Within r²SCAN+rVV10, atomic F adsorbed on GaN(0001), with three Cl for every four top Ga atoms (0.95 adsorbates per nm²) (remark: the slab has an unscreened polarization field; at best metastable, as a reacted form is lower in r2SCAN+rVV10) is found to have a net QTAIM charge of the adsorbate of -0.74 e, an adsorption-induced vacuum level shift of 0.09 eV and an absolute value of the Hirshfeld magnetic moment on the adsorbate of 0.04 Bohr magnetons.
C2H2/Mo(110), clean surface (molecular adsorption, coverage 0.89 nm⁻²) was studied in r²SCAN+rVV10 (remark: some Bader basins are ill defined), where its net QTAIM charge of the adsorbate equals -1.23 e.
In(acac)3 adsorbed on amorphous InGaZnO4 with 6.9 OH per nm² (coverage 0.43 per nm², intact) was studied in r²SCAN+rVV10 (remark: partly dissociated, with a bond stretched by over 18%; one small patch, and a learned potential made the glass; the surface is metastable, as it has a lower form; a bond of the surface opens), where its net QTAIM charge of the adsorbate equals -0.03 e and its adsorption-induced vacuum level shift equals -0.22 eV.
MoBr2* on the Si-terminated hexagonal MoSi2(10-11) surface was studied in rev-vdW-DF2 (remark: some starts fell apart, so it may be short-lived), where its net atoms-in-molecules (AIM) charge of the adsorbate equals -0.61 e, its work function shift on adsorption at 1 adsorbate per 1.07 nm² equals 0.18 eV and its highest adsorbate normal-mode frequency (harmonic approximation) equals 289 cm-1.
CH2C(CH2)C(CH2)CH2 adsorbed on Ru/Si-terminated CsCl-type RuSi(110) was studied in rev-vdW-DF2, where its net atoms-in-molecules (AIM) charge of the adsorbate equals -0.55 e, its work function shift on adsorption at 1 adsorbate per 0.97 nm² equals -0.71 eV and its highest adsorbate normal-mode frequency (harmonic approximation) equals 3100 cm-1.
Within rev-vdW-DF2, BOC(CH3)(CHC(CH3)(O)) adsorbed on Ir(111) (remark: some starts fell apart, so it may be short-lived) is found to have a net atoms-in-molecules (AIM) charge of the adsorbate of 0.05 e, a work function shift on adsorption at 1 adsorbate per 1.03 nm² of -1.13 eV and a highest adsorbate normal-mode frequency (harmonic approximation) of 3058 cm-1.
HI adsorbed on TiN(111), with a full layer of NH in the places of the next N (coverage 1.08 per nm², intact) was studied in r²SCAN+rVV10 (remark: an idealized termination; at best metastable, as a reacted form is lower in r2SCAN+rVV10), where its net QTAIM charge of the adsorbate equals -0.05 e and its Δφ upon adsorption equals 0.58 eV.
CH2CHCH2 on Si-terminated CoSi2(111) with 16.1 preadsorbed Si atoms per nm² (simulation cell of 1.12 nm² in the surface plane) was studied in rev-vdW-DF2, where its net atoms-in-molecules (AIM) charge of the adsorbate equals -1.60 e, its work function shift upon adsorption equals -0.76 eV and its highest adsorbate normal-mode frequency (harmonic approximation) equals 2970 cm-1.
Si(CH3)2(OC(CH3)(CHC(CH3)(O)))(ads) on Ni(111) was studied in rev-vdW-DF2, where its net atoms-in-molecules (AIM) charge of the adsorbate equals -0.31 e, its work function shift on adsorption at 1 adsorbate per 1.32 nm² equals -0.81 eV and its highest adsorbate normal-mode frequency (harmonic approximation) equals 3079 cm-1.
1,2,4-triazole adsorbed on hydroxylated monoclinic HfO2(-111), with 2.3 terminal OH and 2.3 bridging OH per nm² (coverage 0.76 per nm², intact) was studied in r²SCAN+rVV10, where its net QTAIM charge of the adsorbate equals 0.04 e and its adsorption-induced vacuum level shift equals -0.08 eV.
Mo(C6H6)(ads) on Mo3Si(110) with Si termination was studied in rev-vdW-DF2, where its net atoms-in-molecules (AIM) charge of the adsorbate equals 0.36 e, its work function shift on adsorption at 1 adsorbate per 1.35 nm² equals -0.70 eV and its highest adsorbate normal-mode frequency (harmonic approximation) equals 3107 cm-1.
AlCl3 adsorbed on Si0.5Ge0.5(100)-(2×1), with one H on each dimer atom (coverage 0.82 per nm², intact) was studied in r²SCAN+rVV10 (remark: one random arrangement of the alloy), where its net QTAIM charge of the adsorbate equals -0.03 e and its adsorption-induced vacuum level shift equals 0.77 eV.
BuSH adsorbed on hydroxylated monoclinic ZrO2(-111), with 4.5 bridging OH per nm² (molecular adsorption, coverage 0.75 nm⁻²) was studied in r²SCAN+rVV10 (remark: at best metastable, as a reacted form is lower in r2SCAN+rVV10; a bond of the surface opens), where its net QTAIM charge of the adsorbate equals 0.03 e and its adsorption-induced vacuum level shift equals -0.15 eV.
TMIn on the bare RuAl(110) surface (molecular adsorption, coverage 1.00 nm⁻²) was studied in r²SCAN+rVV10 (remark: at best metastable, as a reacted form is lower in r2SCAN+rVV10), where its net QTAIM charge of the adsorbate equals -0.21 e and its Δφ upon adsorption equals -0.47 eV.
Ru(CO)3 on the (10-11) surface of ruthenium was studied in rev-vdW-DF2 (remark: a ligand is bound by another atom than usual), where its net atoms-in-molecules (AIM) charge of the adsorbate equals -1.18 e, its work function shift on adsorption at 1 adsorbate per 0.93 nm² equals 0.38 eV and its highest adsorbate normal-mode frequency (harmonic approximation) equals 1974 cm-1.
H2O adsorbed on bare Ag(111) (coverage 0.87 per nm², intact) was studied in r²SCAN+rVV10, where its net QTAIM charge of the adsorbate equals 0.00 e and its Δφ upon adsorption equals -0.28 eV.
Within rev-vdW-DF2, BN on the mixed aluminum/cobalt-terminated CoAl (110) surface is found to have a net atoms-in-molecules (AIM) charge of the adsorbate of -1.45 e, a work function shift on adsorption at 1 adsorbate per 0.91 nm² of 0.07 eV and a highest adsorbate normal-mode frequency (harmonic approximation) of 1250 cm-1.
Si(OEt)4 adsorbed on amorphous Al2O3 with 7.2 F per nm² (molecular adsorption, coverage 0.45 nm⁻²) was studied in r²SCAN+rVV10 (remark: one small patch, and a learned potential made the glass; the surface is metastable, as it has a lower form), where its net QTAIM charge of the adsorbate equals 0.05 e and its adsorption-induced vacuum level shift equals -1.26 eV.
Ti(N(CH3)2)2 adsorbed on Si/Ti-terminated Ti5Si3(0001) was studied in rev-vdW-DF2 (remark: the program warned about an electronic state), where its net atoms-in-molecules (AIM) charge of the adsorbate equals -0.03 e, its work function shift on adsorption at 1 adsorbate per 1.44 nm² equals -0.89 eV and its highest adsorbate normal-mode frequency (harmonic approximation) equals 3005 cm-1.
Ni(EtCp)2 adsorbed on Al/Ni-terminated NiAl(110) precovered with 12.2 Al per nm² (simulation cell of 1.64 nm² in the surface plane) was studied in rev-vdW-DF2, where its net atoms-in-molecules (AIM) charge of the adsorbate equals -1.09 e, its work function shift upon adsorption equals -0.31 eV and its highest adsorbate normal-mode frequency (harmonic approximation) equals 3149 cm-1.
adsorbed TiI2 on Si–Ti-terminated C54-TiSi2(131) (lattice constants ordered a < b < c) was studied in rev-vdW-DF2, where its net atoms-in-molecules (AIM) charge of the adsorbate equals 0.12 e, its work function shift on adsorption at 1 adsorbate per 1.11 nm² equals 0.10 eV and its highest adsorbate normal-mode frequency (harmonic approximation) equals 260 cm-1.
Si(NCO)4 adsorbed on the α-cristobalite SiO2 (101) surface (4.9 single silanols nm⁻²) (molecular adsorption, coverage 0.61 nm⁻²) was studied in r²SCAN+rVV10, where its net QTAIM charge of the adsorbate equals 0.02 e and its adsorption-induced vacuum level shift equals -0.31 eV.
cyclo[CCCH2CHCHCHCHCH2] adsorbed on Al/Ir-terminated IrAl(110) was studied in rev-vdW-DF2, where its net atoms-in-molecules (AIM) charge of the adsorbate equals -0.99 e, its work function shift on adsorption at 1 adsorbate per 1.02 nm² equals -1.08 eV and its highest adsorbate normal-mode frequency (harmonic approximation) equals 3021 cm-1.
Within rev-vdW-DF2, CN on the (211) surface of rhodium is found to have a net atoms-in-molecules (AIM) charge of the adsorbate of -0.72 e, a work function shift on adsorption at 1 adsorbate per 1.07 nm² of 0.14 eV and a highest adsorbate normal-mode frequency (harmonic approximation) of 1268 cm-1.
Within r²SCAN+rVV10, CH4/monolayer WSe2, freestanding (molecular adsorption, coverage 0.66 nm⁻²) is found to have a net QTAIM charge of the adsorbate of -0.01 e and an adsorption-induced vacuum level shift of -0.02 eV.
Within r²SCAN+rVV10, WCl5 on hydroxylated rutile SnO2 (110) with 4.7 on-top OH and 4.7 bridging OH groups per nm² (molecular adsorption, coverage 0.78 nm⁻²) (remark: the gap nearly closes, so it's sensitive to the cell and method; a bond of the surface opens) is found to have a net QTAIM charge of the adsorbate of -0.16 e, an adsorption-induced vacuum level shift of 0.69 eV and an absolute value of the Hirshfeld magnetic moment on the adsorbate of 0.61 Bohr magnetons.
HNMe2 adsorbed on bare bixbyite In2O3(111) (coverage 0.56 per nm², intact) was studied in r²SCAN+rVV10, where its net QTAIM charge of the adsorbate equals 0.11 e and its adsorption-induced vacuum level shift equals -0.52 eV.
Within rev-vdW-DF2, OOH on the (111) surface of platinum (remark: some starts fell apart, so it may be short-lived) is found to have a net atoms-in-molecules (AIM) charge of the adsorbate of -0.33 e, a work function shift on adsorption at 1 adsorbate per 1.29 nm² of -0.12 eV and a highest adsorbate normal-mode frequency (harmonic approximation) of 3441 cm-1.
Ta(CH3)3Cl on N-terminated ε-TaN(10-11) was studied in rev-vdW-DF2 (remark: some starts fell apart, so it may be short-lived), where its net atoms-in-molecules (AIM) charge of the adsorbate equals -0.28 e, its work function shift on adsorption at 1 adsorbate per 1.12 nm² equals 0.03 eV and its highest adsorbate normal-mode frequency (harmonic approximation) equals 3005 cm-1.
SiMe3Cl adsorbed on Ge(100)-(2×1), with one Cl on each dimer atom (molecular adsorption, coverage 0.78 nm⁻²) was studied in r²SCAN+rVV10, where its net QTAIM charge of the adsorbate equals 0.01 e and its adsorption-induced vacuum level shift equals -0.11 eV.
Within r²SCAN+rVV10, CF/monolayer MoS2, freestanding (molecular adsorption, coverage 0.72 nm⁻²) is found to have a net QTAIM charge of the adsorbate of -0.16 e, an adsorption-induced vacuum level shift of 0.22 eV and an absolute value of the Hirshfeld magnetic moment on the adsorbate of 0.63 Bohr magnetons.
Within rev-vdW-DF2, CH3NC(CH2)NCH3* on Si-terminated IrSi(011) (setting with b < a < c) is found to have a net atoms-in-molecules (AIM) charge of the adsorbate of -1.11 e, a work function shift on adsorption at 1 adsorbate per 1.57 nm² of -0.53 eV and a highest adsorbate normal-mode frequency (harmonic approximation) of 3059 cm-1.